Computed values

rutile GeO2 (P42/mnm) doped with Nb on 4.17% of the Ge sites (1.5×10²¹ cm⁻³), neutral dopants arranged periodically, fixed undoped r2SCAN cell, without spin-orbit interaction by TASK on r²SCAN geometries (remark: not checked against measurements) => VBM energy of the doped crystal relative to the pristine VBM, after alignment at the host cores -0.025 eV, retained spectral weight at the valence band maximum (VBM) 99 %, percentage contribution of niobium to the valence band maximum (VBM) 0.1 %, minority-minus-majority spin splitting of the valence band maximum (VBM) -0.005 eV, CBM shift upon doping, with host-core alignment 0.202 eV, spectral weight PKm(k) of the conduction band edge state 93 %
GaAlAs2 (P-4m2) with Cd on 12.5% of the Ga sites (1.4×10²¹ cm⁻³), ordered alloy, periodic array of neutral dopants, at the undoped r2SCAN lattice, no spin-orbit coupling by HSE06 on r²SCAN geometries (remark: not checked against measurements) => VBM energy of the doped crystal relative to the pristine VBM, after alignment at the host cores 0.177 eV, retained spectral weight at the valence band maximum (VBM) 91 %, percentage contribution of cadmium to the valence band maximum (VBM) 4.7 %, CBM shift upon doping, with host-core alignment 0.187 eV, spectral weight PKm(k) of the conduction band edge state 91 %, proportion of the CBM wavefunction residing on Cd 2.8 %
F-43m GaP with [Ge_Ga] = 1.5×10²¹ cm⁻³ (6.25% of Ga sites), neutral dopants arranged periodically, fixed undoped r2SCAN cell, without spin-orbit interaction by TASK on r²SCAN geometries (remark: not checked against measurements; its carriers are neither clearly free nor bound) => VBM energy of the doped crystal relative to the pristine VBM, after alignment at the host cores -0.068 eV, retained spectral weight at the valence band maximum (VBM) 99 %, percentage contribution of germanium to the valence band maximum (VBM) 1.0 %, minority-minus-majority spin splitting of the valence band maximum (VBM) 0.025 eV
Mg_B-doped cubic BN (F-43m) at 6.25% B-site occupancy (5.3×10^21 cm^-3), neutral dopants arranged periodically, fixed undoped r2SCAN cell, without spin-orbit interaction by LAK on r²SCAN geometries (remark: not checked against measurements) => VBM energy of the doped crystal relative to the pristine VBM, after alignment at the host cores 0.351 eV, retained spectral weight at the valence band maximum (VBM) 74 %, percentage contribution of magnesium to the valence band maximum (VBM) 2.8 %, CBM shift upon doping, with host-core alignment 0.044 eV, spectral weight PKm(k) of the conduction band edge state 95 %, proportion of the CBM wavefunction residing on Mg 4.6 %
GaN (P63mc) with B on 1.39% of the Ga sites (6.1×10²⁰ cm⁻³), periodic array of neutral dopants, at the undoped r2SCAN lattice, no spin-orbit coupling by LAK on r²SCAN geometries (remark: not checked against measurements) => VBM energy of the doped crystal relative to the pristine VBM, after alignment at the host cores 0.010 eV, retained spectral weight at the valence band maximum (VBM) 98 %, percentage contribution of boron to the valence band maximum (VBM) 0.1 %, CBM shift upon doping, with host-core alignment -0.019 eV, spectral weight PKm(k) of the conduction band edge state 99 %, proportion of the CBM wavefunction residing on B 0.4 %
AlP (F-43m) with Si on 3.12% of the Al sites (7.6×10²⁰ cm⁻³), periodic array of neutral dopants, at the undoped r2SCAN lattice, no spin-orbit coupling by LAK on r²SCAN geometries (remark: not checked against measurements) => VBM energy of the doped crystal relative to the pristine VBM, after alignment at the host cores -0.034 eV, retained spectral weight at the valence band maximum (VBM) 99 %, percentage contribution of silicon to the valence band maximum (VBM) 0.3 %, CBM shift upon doping, with host-core alignment -0.064 eV, spectral weight PKm(k) of the conduction band edge state 97 %, proportion of the CBM wavefunction residing on Si 4.5 %
MgZnO2(Pmc21):Mo_Zn 6.25%, 1.3×10²¹ cm⁻³, ordered alloy, periodic array of neutral dopants, at the undoped r2SCAN lattice, site symmetry 1, no spin-orbit coupling by HSE06 on r²SCAN geometries (remark: not checked against measurements; another form is close in energy, and other methods may prefer it) => VBM energy of the doped crystal relative to the pristine VBM, after alignment at the host cores -0.061 eV, retained spectral weight at the valence band maximum (VBM) 90 %, percentage contribution of molybdenum to the valence band maximum (VBM) 0.2 %, minority-minus-majority spin splitting of the valence band maximum (VBM) 0.020 eV
4H-SiC (P63mc) with a substitutional Mn concentration of 3.0×10²¹/cm³ (6.25% of C lattice sites), neutral charge state, periodic dopant images, hexagonal site coordinated by 4 Si, cell held at the pristine r2SCAN lattice, point symmetry m (Cs), SOC neglected by DFT-r2SCAN (remark: not checked against measurements; another form is close in energy, and other methods may prefer it) => VBM energy of the doped crystal relative to the pristine VBM, after alignment at the host cores -0.210 eV, retained spectral weight at the valence band maximum (VBM) 69 %, percentage contribution of manganese to the valence band maximum (VBM) 5.6 %, minority-minus-majority spin splitting of the valence band maximum (VBM) -0.002 eV
cubic SrTiO3 (Pm-3m) with Y on 3.7% of the Sr sites (6.2×10²⁰ cm⁻³), periodic array of neutral dopants, at the undoped r2SCAN lattice, no spin-orbit coupling by TASK on r²SCAN geometries (remark: not checked against measurements; forms that distort the whole host were lower) => VBM energy of the doped crystal relative to the pristine VBM, after alignment at the host cores -0.026 eV, retained spectral weight at the valence band maximum (VBM) 99 %, percentage contribution of yttrium to the valence band maximum (VBM) 0.1 %, CBM shift upon doping, with host-core alignment 0.045 eV, spectral weight PKm(k) of the conduction band edge state 100 %, proportion of the CBM wavefunction residing on Y 0.2 %
Sc-doped InSb (F-43m, 4.5×10²⁰ cm⁻³, 3.12% of In sites substituted), periodically repeated neutral impurity, at the pure host's r2SCAN+rVV10 lattice constants, SOC not included by LAK on r²SCAN geometries (remark: not checked against measurements) => VBM energy of the doped crystal relative to the pristine VBM, after alignment at the host cores -0.075 eV, retained spectral weight at the valence band maximum (VBM) 94 %, percentage contribution of scandium to the valence band maximum (VBM) 3.3 %, CBM shift upon doping, with host-core alignment 0.082 eV, spectral weight PKm(k) of the conduction band edge state 93 %, proportion of the CBM wavefunction residing on Sc 0.3 %
F-43m GaSb with [Zn_Ga] = 1.1×10²¹ cm⁻³ (6.25% of Ga sites), periodically repeated neutral impurity, at the pure host's r2SCAN+rVV10 lattice constants, SOC not included by DFT-r2SCAN (remark: not checked against measurements) => VBM energy of the doped crystal relative to the pristine VBM, after alignment at the host cores 0.113 eV, retained spectral weight at the valence band maximum (VBM) 98 %, percentage contribution of zinc to the valence band maximum (VBM) 2.0 %, CBM shift upon doping, with host-core alignment 0.129 eV, spectral weight PKm(k) of the conduction band edge state 96 %, proportion of the CBM wavefunction residing on Zn 1.5 %
Zn2SnO4 (P4122), with 12.5% of Sn replaced by Hf (1.5 × 10^21 cm^-3), neutral dopants arranged periodically, fixed undoped r2SCAN cell, without spin-orbit interaction by LAK on r²SCAN geometries (remark: not checked against measurements) => VBM energy of the doped crystal relative to the pristine VBM, after alignment at the host cores -0.011 eV, retained spectral weight at the valence band maximum (VBM) 99 %, percentage contribution of hafnium to the valence band maximum (VBM) 0.1 %, CBM shift upon doping, with host-core alignment 0.147 eV, spectral weight PKm(k) of the conduction band edge state 96 %, proportion of the CBM wavefunction residing on Hf 1.0 %